Q: What does PBEsol give for Nb3MoRu2 (Cmmm) (remark: without LO-TO splitting)?
A: The highest Γ-point phonon frequency is 254 cm^-1.

Q: What does vdW-DF2 give for CsRb<sub>2</sub>TcO<sub>4</sub> (I-42m, #121) (remark: doubtful)?
A: The harmonic average of the effective mass of holes over crystal directions is 6.022 m₀.

Task: estimate the rVV10 result for V<sub>Te</sub><sup>0</sup> in HfSnS<sub>2</sub>Te<sub>2</sub> (P-3m1, #164) (24-atom cell, μ<sub>i</sub> = μ<sub>i</sub>(pure element)).
Answer: defect formation energy 2.9 eV

Q: What does HSE06 give for Ag<sub>2</sub>In<sub>2</sub>SiSe<sub>6</sub> (Cc, #9)?
A: The calculated largest gap near E<sub>F</sub> is 1.473 eV and the calculated occupied-unoccupied gap is 1.473 eV.
In the lab, it shows an optical gap of 1.72 eV (single crystal, 200 K).

Task: estimate the PBEsol result for Mn substituting for Ti in PbTi2SnO6 (Amm2) (1 in 8) (remark: doubtful: it relaxed to a cell whose proportions differ from the given one's by over 8%).
Answer: total magnetization of the cell 3 μB and largest on-site spin moment 2.271 μB

Task: estimate the r2SCAN+D3(BJ)+SOC result for AgAl (P4/nmm, #129).
Answer: near-Fermi-level density of states (DOS, window half-width ≈ 0.2 eV) 0.338 states/eV per atom

Task: estimate the r2SCAN result for the (110) surface of In2F3 (C2/m) (8.2 Å film).
Answer: VBM depth below vacuum 5.4 eV

Task: estimate the SCAN+rVV10 result for W<sub>Pt</sub> (site 3 of 3) in PtS (P4<sub>2</sub>/m, #84) (1 out of 16) (remark: doubtful: it includes the strain energy of another functional's geometry).
Answer: substitution energy 2.8 eV

Q: What does LDA give for a two-dimensional crystal of HfZrVS<sub>6</sub> (Cm, #8) (1-layer)?
A: The net magnetic moment μ is 0.1 μB per atom.

Q: What does PBEsol give for a (10-10)-oriented surface of Cd<sub>2</sub>HgO<sub>3</sub> (R-3m, #166) (4.9 Å slab)?
A: The work function is 5.1 eV.

Task: estimate the HISS result for Cd<sub>In</sub> in Zr<sub>4</sub>InN<sub>2</sub> (Cmcm, #63) (1 out of 4).
Answer: near-Fermi-level density of states (DOS, window half-width ≈ 0.4 eV) 0.286 states/eV per atom

Q: What does r2SCAN give for Li<sub>Co</sub> in delafossite PtCoO<sub>2</sub> (1 out of 7)?
A: The near-Fermi-level density of states (DOS, window half-width ≈ 0.4 eV) is 0.466 states/eV per atom.

Q: What does PBEsol+DMFT give for Fe<sub>Co</sub> (site 1 of 2) in Mn<sub>2</sub>IrCo<sub>2</sub>NiGa<sub>2</sub> (P-4m2, #115) (1 out of 8)?
A: The largest persistent d-electron local moment in the paramagnet is 3.494 μB and the maximum equal-time d-shell moment is 3.666 μB.

Q: What does WC give for a (10-10)-oriented surface of BaNiGa<sub>2</sub> (R-3m, #166) (7.2 Å slab)?
A: The work function is 2.8 eV.

Q: What does PET-OMAD-S (machine-learned potential) give for BaAu<sub>3</sub>Ge (I4mm, #107)?
A: The heat of formation is -0.5 eV/atom.

Q: What does mBEEF give for TiAl3-type Pd<sub>3</sub>In?
A: The near-Fermi-level density of states (DOS, window half-width ≈ 0.4 eV) is 0.552 states/eV per atom.

Task: estimate the LC-ωPBE result for Br<sub>F</sub> (next to 2 Cu) in CuHgF<sub>5</sub> (P-1, #2) (1 out of 20).
Answer: total magnetization of the cell 0.000 μB and largest on-site spin moment 1.230 μB

Q: What does MS2 give for U<sub>2</sub>S<sub>3</sub>OCl<sub>4</sub> (R3m, #160) (remark: doubtful: it includes the strain energy of another functional's geometry)?
A: The heat of formation is -1.3 eV/atom.

Q: What does MACE-MPA-0 (machine-learned potential) give for Pb<sub>In</sub> in Ag<sub>3</sub>In (C2/m, #12) (1 out of 8)?
A: The substitution energy is 0.5 eV.

Q: What does PBEsol give for a (001)-oriented surface of Rb<sub>2</sub>SbF<sub>5</sub> (Cmcm, #63) (13.6 Å slab)?
A: The surface energy γ is 0.2 J/m2.

Task: estimate the LDA result for a (10-10)-oriented surface of Ru<sub>2</sub>Ir<sub>2</sub>CuAl<sub>3</sub> (R-3m, #166) (4.9 Å slab) (remark: doubtful: it includes the strain energy of another functional's geometry).
Answer: surface energy γ 3.1 J/m2

Task: estimate the r2SCAN result for V<sub>Cs</sub><sup>0</sup> in CsMnBr<sub>3</sub> (P6<sub>3</sub>/mmc, #194) (30 atoms per supercell) (remark: not the ground state).
Answer: avg. 1NN radial relaxation around the defect (+ outward, − inward) 0.043 Å and maximum host-atom displacement 0.058 Å

Q: What does LDA give for a (11-20)-oriented surface of FrLuS<sub>2</sub> (R-3m, #166) (9.9 Å slab)?
A: The calculated bandgap energy is 1.8 eV.

Task: estimate the LDA result for Ga<sub>Al</sub> in CaAl<sub>2</sub>B<sub>2</sub>O<sub>7</sub> (R32, #155) (1 out of 8) (remark: doubtful: it includes the strain energy of another functional's geometry).
Answer: substitution energy 3.2 eV